DFT results

With r²SCAN, we obtain for Cu3VTeS3 in R3m (evaluated at temperature T = 300 K) a phonon thermal conductivity in the a direction inside one 100 nm grain of 3.6 W m-1 K-1, a b-axis κph within one 100 nm crystallite of 3.6 W m-1 K-1 and a lattice thermal conductivity along the c axis within a single 100 nm grain of 3.7 W m-1 K-1.

With r²SCAN, we obtain for SrZnB2O5 in C2 (evaluated at temperature T = 300 K) a phonon thermal conductivity in the a direction inside one 100 nm grain of 3.1 W m-1 K-1, a b-axis κph within one 100 nm crystallite of 2.2 W m-1 K-1 and a lattice thermal conductivity along the c axis within a single 100 nm grain of 1.7 W m-1 K-1.